DFT results

Ca₃Ag₂AuPSb₂ in No. 6 by DFT (PBEsol) -> average distance between Ag and its 4 nearest neighbours 2.806 Å, average distance between Au and its 4 nearest neighbours 2.801 Å